Calculated properties

compound; case; theory; remark; result
unsupported 5-cation-layer ZrO2 (101) slab cleaved from the tetragonal P42/nmc phase; indices based on a 3.6 × 3.6 × 5.2 Å unit cell, +1.5% in-plane biaxial strain, no adsorbates; r²SCAN+rVV10; "not checked against measurements; it may have no barrier to the lower form; only metastable"; "average bond distance in metal layer 1 counting inward from the surface (mean of top and bottom) 2.130 Å; average bond distance in metal layer 2 counting inward from the surface (mean of top and bottom) 2.150 Å; average bond distance in metal layer 3 counting inward from the surface (mean of top and bottom) 2.157 Å"
m-Hf0.5Zr0.5O2 (010) slab in vacuum (P21/c, 6 cation layers); Hf/Zr alternating plane by plane, ε_xx = ε_yy = -1.5%, unpassivated; r²SCAN+rVV10; not checked against measurements; "mean cation–anion bond length in cation layer 1 (numbered from the higher-vacuum-level side) 2.069 Å; mean cation–anion bond length in cation layer 2 (numbered from the higher-vacuum-level side) 2.124 Å; mean cation–anion bond length in cation layer 3 (numbered from the higher-vacuum-level side) 2.119 Å; mean cation–anion bond length in cation layer 4 (numbered from the higher-vacuum-level side) 2.118 Å; mean cation–anion bond length in cation layer 5 (numbered from the higher-vacuum-level side) 2.125 Å; mean cation–anion bond length in cation layer 6 (numbered from the higher-vacuum-level side) 2.073 Å"
free-standing (10-11) film of 6 cation layers cut from hexagonal (P-3m1) La2O3; hkl relative to a 3.9 Å × 3.9 Å × 6.1 Å cell, unpassivated; r²SCAN+rVV10; not checked against measurements; "average bond distance in metal layer 1 counting inward from the surface (mean of top and bottom) 2.364 Å; average bond distance in metal layer 2 counting inward from the surface (mean of top and bottom) 2.456 Å; average bond distance in metal layer 3 counting inward from the surface (mean of top and bottom) 2.434 Å"
polar o-phase (Pca21) HfO2 (101) film with 8 layers of metal ions and vacuum on both sides; polar axis ∥ c, double-sided H2O adsorption at 1 per 36 Å² per face; r²SCAN+rVV10; "not checked against measurements; it may have no barrier to the lower form; only metastable"; "average bond length in cation layer 1 from the positive polar surface 2.082 Å; average bond length in cation layer 2 from the positive polar surface 2.110 Å; average bond length in cation layer 3 from the positive polar surface 2.125 Å; average bond length in cation layer 4 from the positive polar surface 2.117 Å; average bond length in cation layer 5 from the positive polar surface 2.116 Å; average bond length in cation layer 6 from the positive polar surface 2.121 Å"
a free-standing (11-20) film of 10 cation layers cut from wurtzite (P63mc) ZnO; with 4 H2O taken up on each face per 29 Å² cell; r²SCAN+rVV10; not checked against measurements; "average bond distance in metal layer 1 counting inward from the surface (mean of top and bottom) 2.005 Å; average bond distance in metal layer 2 counting inward from the surface (mean of top and bottom) 1.964 Å; average bond distance in metal layer 3 counting inward from the surface (mean of top and bottom) 1.972 Å; average bond distance in metal layer 4 counting inward from the surface (mean of top and bottom) 1.968 Å; average bond distance in metal layer 5 counting inward from the surface (mean of top and bottom) 1.970 Å"
a free-standing (112) film of 6 cation layers cut from anatase (I41/amd) TiO2; with 1 × (3 O replaced by 2 N) on each face per 29 Å² cell; r²SCAN+rVV10; not checked against measurements; "average bond distance in metal layer 1 counting inward from the surface (mean of top and bottom) 1.913 Å; average bond distance in metal layer 2 counting inward from the surface (mean of top and bottom) 2.000 Å; average bond distance in metal layer 3 counting inward from the surface (mean of top and bottom) 1.950 Å"
a free-standing (0001) film of 2 cation layers cut from wurtzite (P63mc) AlN; 2×2 cell, with 3 × (F⁻ added on the positive face and H⁺ added on the negative face) per 33 Å² cell; r²SCAN+rVV10; not checked against measurements; "average bond length in cation layer 1 from the positive polar surface 1.854 Å; average bond length in cation layer 2 from the positive polar surface 1.878 Å"
(001)-oriented freestanding β-Ga2O3 (C2/m) film 6 cation layers thick; indexed on a 12.2 × 3.0 × 5.8 Å cell, 2×1 cell, with 1 × (O replaced by 2 F) on each face per 37 Å² cell; r²SCAN+rVV10; not checked against measurements; "average bond distance in metal layer 1 counting inward from the surface (mean of top and bottom) 1.936 Å; average bond distance in metal layer 2 counting inward from the surface (mean of top and bottom) 1.930 Å; average bond distance in metal layer 3 counting inward from the surface (mean of top and bottom) 1.931 Å"
a free-standing (210) film of 16 cation layers cut from rock salt (Fm-3m) MgO; 2×1 cell, with 4 H2O taken up on each face per 39 Å² cell; r²SCAN+rVV10; not checked against measurements; "average bond distance in metal layer 1 counting inward from the surface (mean of top and bottom) 2.084 Å; average bond distance in metal layer 2 counting inward from the surface (mean of top and bottom) 2.098 Å; average bond distance in metal layer 3 counting inward from the surface (mean of top and bottom) 2.088 Å; average bond distance in metal layer 4 counting inward from the surface (mean of top and bottom) 2.083 Å; average bond distance in metal layer 5 counting inward from the surface (mean of top and bottom) 2.099 Å; average bond distance in metal layer 6 counting inward from the surface (mean of top and bottom) 2.094 Å"